Crystal; Case; Theory; Remark; Result
O-O dimer formed by self-trapped holes (peroxide, defect charge +2) in an amorphous oxide with cation ratio In:Ga:Zn = 2:3:1; localized within a few Å of an O site at the valence band maximum, originally coordinated by Ga, Zn and In at 1.90, 1.96 and 2.09 Å, respectively; r2SCAN meta-GGA; "a learned potential made the glass; not checked against measurements, and a related check on crystals missed; a single hole may be bound too weakly; one site in one model"; "(2+/+) level's depth below the conduction band minimum 1.45 eV; (2+/+) level relative to the valence band maximum 0.24 eV"
substitutional F on the O site in amorphous In-Ga-O (In:Ga = 3:1); averaged across sites; r2SCAN meta-GGA; "a learned potential made the glass; not checked against measurements; some sites trap no further electrons; some of its traps are shallow in r2SCAN, and may ionise in a larger cell"; (+/-) level's depth below the conduction band minimum -1.44 eV
an O vacancy in amorphous InGaZnO4; mean over samples; HSE06 (relaxed in HSE06); "a learned potential made the glass; not checked against measurements; the RPA puts such levels lower in energy"; depth of the thermodynamic transition level ε(+2/0) below the CBM, using the most stable site for each charge -0.17 eV
interstitial O in amorphous In-Ga-Zn-O with an In:Ga:Zn atomic ratio of 5:1:6; at a site where it rests at charge 0 as a peroxide ion, with O bonded to In at 2.20 Å, In at 2.28 Å, In at 2.55 Å, and O bonded to In at 2.23 Å, In at 2.28 Å, Zn at 2.40 Å; HISS; "a learned potential made the glass; not checked against measurements, and a related check on crystals missed; one site in one model; includes a lasting rearrangement of the glass"; "(0/2-) level's depth below the conduction band minimum 1.21 eV; (0/2-) level relative to the valence band maximum 1.89 eV"
interstitial O in amorphous In-Ga-Zn oxide (In:Ga:Zn = 10:1:1); mean over sites; r2SCAN meta-GGA; "a learned potential made the glass; not checked against measurements, and a related check on crystals missed; the RPA puts such levels lower in energy"; (0/2-) level's depth below the conduction band minimum 0.48 eV
interstitial O in amorphous In-Ga-Zn-O with an In:Ga:Zn atomic ratio of 3:2:1; at a site where it rests at charge 0 as a peroxide ion, with O bonded to In at 2.11 Å, In at 2.34 Å, In at 2.56 Å, and O bonded to In at 2.17 Å, In at 2.26 Å, In at 2.31 Å; r2SCAN meta-GGA; "a learned potential made the glass; not checked against measurements, and a related check on crystals missed; the RPA puts such levels lower in energy; one site in one model; includes a lasting rearrangement of the glass"; (0/2-) level's depth below the conduction band minimum 0.84 eV
one F atom replacing one O atom in a-In2O3; 4-fold O site, pre-defect In–O distances 2.05/2.11/2.20/2.23 Å; HISS; "a learned potential made the glass; not checked against measurements; one site in one model; the ion has left its site, so it's more like an interstitial near a neutral vacancy"; (+/-) level's depth below the conduction band minimum -0.90 eV
substitutional N on the O site in amorphous In-Zn-O (In:Zn = 1:5); at an O site with original Zn–O bonds of 1.98 and 2.01 Å and In–O bonds of 2.16 and 2.23 Å; DD-PBE0; "a learned potential made the glass; not checked against measurements, and a related check on crystals missed; one site in one model"; "(+/-) level's depth below the conduction band minimum 1.03 eV; (+/-) level relative to the valence band maximum 1.68 eV"
N on O's site in amorphous Ga-Zn oxide (Ga:Zn = 1:5); at an O site originally bonded to Zn at 1.93 Å, Zn at 1.95 Å, Zn at 1.95 Å, Zn at 2.02 Å; HSE06 hybrid DFT; "a learned potential made the glass; not checked against measurements, and a related check on crystals missed; the RPA puts such levels lower in energy; one site in one model"; (+/-) level's depth below the conduction band minimum 1.33 eV
interstitial O in amorphous In-Ga-Zn-O with an In:Ga:Zn atomic ratio of 1:4:1; at a site where it rests at charge 0 as a peroxide ion, with O bonded to Ga at 1.89 Å, In at 2.11 Å, and O bonded to Ga at 1.94 Å, Zn at 2.10 Å; HSE06 (relaxed in HSE06); "a learned potential made the glass; not checked against measurements, and a related check on crystals missed; one site in one model"; "(0/-) level's depth below the conduction band minimum 1.22 eV; (-/2-) level's depth below the conduction band minimum 1.46 eV; (0/2-) level relative to the valence band maximum 1.67 eV; acceptor ionization energy (0/-) 1.80 eV; (-/2-) level relative to the valence band maximum 1.55 eV"
nitrogen incorporated in place of oxygen in an amorphous oxide of In, Ga and Zn in the atomic ratio 2:1:1; at an O site with original Zn–O bonds of 1.99 and 2.02 Å and In–O bonds of 2.15 and 2.17 Å; HSE06 (relaxed in HSE06); "a learned potential made the glass; not checked against measurements, and a related check on crystals missed; one site in one model"; "donor ionization energy (+/0) 1.46 eV; (0/-) level's depth below the conduction band minimum 0.99 eV; (+/-) level relative to the valence band maximum 1.17 eV; (+/0) level relative to the valence band maximum 0.93 eV; acceptor ionization energy (0/-) 1.40 eV"
V_O in a-Ga-Zn-O (Ga:Zn = 1:1); sample-averaged value; r2SCAN meta-GGA; "a learned potential made the glass; not checked against measurements; the RPA puts such levels lower in energy"; depth of the thermodynamic transition level ε(+2/0) below the CBM, using the most stable site for each charge -0.16 eV
chlorine incorporated in place of oxygen in an amorphous oxide of In, Ga and Zn in the atomic ratio 1:2:1; O site, originally CN = 3 with r(O–Ga) = 1.84, 1.87 Å and r(O–Zn) = 2.33 Å; HISS; "a learned potential made the glass; not checked against measurements; one site in one model"; (+/-) level's depth below the conduction band minimum -0.68 eV
fluorine incorporated in place of oxygen in an amorphous oxide of In, Ga and Zn in the atomic ratio 1:1:2; O site whose first coordination shell was Zn at 1.93, 2.01 and 2.11 Å plus In at 2.08 Å; HSE06 hybrid DFT; "a learned potential made the glass; not checked against measurements; one site in one model"; (+/-) level's depth below the conduction band minimum -0.29 eV
O-O dimer formed by self-trapped holes (peroxide, defect charge +2) in an amorphous oxide with cation ratio In:Ga:Zn = 2:1:2; on atoms within a few Å of an O site at the top of the valence band, originally bonded to Zn at 1.91 Å, Zn at 1.95 Å, In at 2.04 Å, Zn at 2.22 Å; HISS; "a learned potential made the glass; not checked against measurements, and a related check on crystals missed; one site in one model"; "(2+/0) level's depth below the conduction band minimum 2.27 eV; (2+/0) level relative to the valence band maximum 1.05 eV"
molybdenum adatom on free-standing monolayer hexagonal BN; -; r2SCAN+rVV10 + spin-orbit coupling; "the electrons may not be bound; the conduction band edge is a weakly bound state; such values missed their lab check"; (0/-) level's depth below the conduction band minimum -0.03 eV
molecular O2 interstitial defect in amorphous InGaO (In/Ga = 1/2); mean over sites beside voids; HSE06 (relaxed in HSE06); "a learned potential made the glass; not checked against measurements, and a related check on crystals missed"; "(0/2-) level's depth below the conduction band minimum 0.83 eV; (0/-) level's depth below the conduction band minimum 0.99 eV; (-/2-) level's depth below the conduction band minimum 0.67 eV"
N on O's site in amorphous Ga-Zn oxide (Ga:Zn = 2:1); at an O site originally bonded to Ga at 1.84 Å, Ga at 1.86 Å, Ga at 1.89 Å; HISS; "a learned potential made the glass; not checked against measurements, and a related check on crystals missed; one site in one model"; "(+/-) level's depth below the conduction band minimum 1.61 eV; (+/-) level relative to the valence band maximum 2.19 eV"
interstitial oxygen in amorphous indium zinc oxide (In:Zn = 2:1); at a site where it rests at charge 0 as a peroxide ion, with O bonded to In at 2.21 Å, In at 2.27 Å, In at 2.27 Å, and O bonded to In at 2.09 Å, In at 2.36 Å, In at 2.64 Å; HSE06 hybrid DFT; "a learned potential made the glass; not checked against measurements, and a related check on crystals missed; the RPA puts such levels lower in energy; one site in one model"; (0/2-) level's depth below the conduction band minimum 0.73 eV
chlorine incorporated in place of oxygen in an amorphous oxide of In, Ga and Zn in the atomic ratio 3:1:1; on O site, pre-defect bond distances 2.07 Å to Zn and 2.12/2.16/2.22 Å to In; HSE06 hybrid DFT; "a learned potential made the glass; not checked against measurements; one site in one model; the ion has left its site, so it's more like an interstitial near a neutral vacancy"; (+/-) level's depth below the conduction band minimum -1.02 eV
interstitial H in amorphous In-Ga-Zn oxide (In:Ga:Zn = 1:3:6); mean over sites; HSE06 (relaxed in HSE06); "a learned potential made the glass; not checked against measurements; the RPA puts such levels lower in energy"; (+1/-1) transition level below the conduction band minimum (only hydride configurations counted for charge -1) -0.57 eV
nitrogen incorporated in place of oxygen in an amorphous oxide of In, Ga and Zn in the atomic ratio 3:1:2; O site, original bond lengths Ga–O 1.85 Å, Zn–O 2.02 and 2.05 Å, In–O 2.11 Å; HSE06 hybrid DFT; "a learned potential made the glass; not checked against measurements, and a related check on crystals missed; a single hole may be bound too weakly; one site in one model"; "(0/-) level's depth below the conduction band minimum 0.74 eV; acceptor ionization energy (0/-) 1.41 eV"
F on O's site in amorphous In-Zn oxide (In:Zn = 1:1); at an O site originally bonded to Zn at 1.93 Å, In at 2.11 Å, In at 2.13 Å, In at 2.62 Å; r2SCAN meta-GGA; "a learned potential made the glass; not checked against measurements; one site in one model; in a larger cell the conduction band may take its electrons"; (+/-) level's depth below the conduction band minimum -1.58 eV
interstitial O in amorphous In-Ga-Zn oxide (In:Ga:Zn = 4:1:1); at a site where it rests at charge 0 as a peroxide ion, with O bonded to In at 2.32 Å, In at 2.35 Å, Zn at 2.49 Å, and O bonded to In at 2.24 Å, In at 2.27 Å, In at 2.62 Å; DD-PBE0; "a learned potential made the glass; not checked against measurements, and a related check on crystals missed; one site in one model; includes a lasting rearrangement of the glass"; "(0/2-) level's depth below the conduction band minimum 0.91 eV; (0/2-) level relative to the valence band maximum 2.13 eV"
nitrogen incorporated in place of oxygen in an amorphous oxide of In, Ga and Zn in the atomic ratio 2:2:1; on O site, pre-defect bond distances to Ga/In/In = 1.86/2.09/2.23 Å; r2SCAN meta-GGA; "a learned potential made the glass; not checked against measurements, and a related check on crystals missed; a single hole may be bound too weakly; one site in one model"; "(0/-) level's depth below the conduction band minimum 0.51 eV; acceptor ionization energy (0/-) 1.10 eV"
interstitial oxygen in amorphous indium gallium oxide (In:Ga = 1:5); site that forms a peroxide in charge state 0, with one O bonded to Ga at 1.88 Å and In at 2.13 Å and the other to Ga at 1.96 and 1.98 Å; HISS; "a learned potential made the glass; not checked against measurements, and a related check on crystals missed; one site in one model"; "(0/2-) level's depth below the conduction band minimum 1.74 eV; (0/2-) level relative to the valence band maximum 2.47 eV"
substitutional N on the O site in amorphous In-Ga-O (In:Ga = 1:1); at an O site with original Ga–O bonds of 1.98 and 2.04 Å and In–O bonds of 2.16 and 2.54 Å; DD-PBE0; "a learned potential made the glass; not checked against measurements, and a related check on crystals missed; one site in one model"; "(+/-) level's depth below the conduction band minimum 1.22 eV; (+/-) level relative to the valence band maximum 2.27 eV"
substitutional F on the O site in amorphous In-Ga-O (In:Ga = 2:1); averaged across sites; HSE06 (relaxed in HSE06); "a learned potential made the glass; not checked against measurements; some of its traps are shallow in r2SCAN, and may ionise in a larger cell"; (+/-) level's depth below the conduction band minimum -1.11 eV
N on O's site in amorphous In-Ga-Zn oxide (In:Ga:Zn = 1:1:4); at an O site originally bonded to Zn at 1.87 Å, Zn at 1.92 Å, Zn at 1.93 Å, In at 2.24 Å; r2SCAN meta-GGA; "a learned potential made the glass; not checked against measurements, and a related check on crystals missed; the RPA puts such levels lower in energy; one site in one model; in a larger cell the conduction band may take its electrons"; (+/-) level's depth below the conduction band minimum 0.46 eV
nitrogen incorporated in place of oxygen in an amorphous oxide of In, Ga and Zn in the atomic ratio 4:2:3; in place of an O atom that had three In nearest neighbors at 2.07, 2.10 and 2.17 Å; HSE06 (relaxed in HSE06); "a learned potential made the glass; not checked against measurements, and a related check on crystals missed; the RPA puts such levels lower in energy; one site in one model"; (+/-) level's depth below the conduction band minimum 0.49 eV
nitrogen incorporated in place of oxygen in an amorphous oxide of In, Ga and Zn in the atomic ratio 1:3:2; originally fourfold-coordinated O site, 1.84 Å to Ga, 1.98 Å to Zn, 2.01 Å to Ga, 2.16 Å to Zn; r2SCAN meta-GGA; "a learned potential made the glass; not checked against measurements, and a related check on crystals missed; a single hole may be bound too weakly; one site in one model"; "donor ionization energy (+/0) 0.62 eV; (0/-) level's depth below the conduction band minimum 1.06 eV; (+/0) level relative to the valence band maximum 1.09 eV; acceptor ionization energy (0/-) 0.65 eV"
interstitial O in amorphous In-Ga-Zn-O with an In:Ga:Zn atomic ratio of 5:1:3; where the defect of charge 0 is a peroxide species, first O coordinated to Zn at 2.03 Å and In at 2.18 and 2.65 Å, second to In at 2.10 and 2.16 Å; HISS; "a learned potential made the glass; not checked against measurements, and a related check on crystals missed; one site in one model"; "(0/2-) level's depth below the conduction band minimum 1.06 eV; (0/2-) level relative to the valence band maximum 2.11 eV"